Simulation summary

Calculations on a-InGaZnO4 (cooled at 3 K/ps) with interstitial H (mean over sites) with HSE06 + transition-state theory with r2SCAN prefactors (remark: a learned potential made the glass; not checked against measurements; in r2SCAN it would probably ionise first at some sites) yield a log₁₀ Γ (Γ in s⁻¹), minimum-barrier H hop between metal sites, charge -1, T = 100 °C of 3.7, a log₁₀ Γ (Γ in s⁻¹), minimum-barrier H hop between metal sites, charge -1, T = 250 °C of 6.4 and a log₁₀ Γ (Γ in s⁻¹), minimum-barrier H hop between metal sites, charge -1, T = 400 °C of 7.9.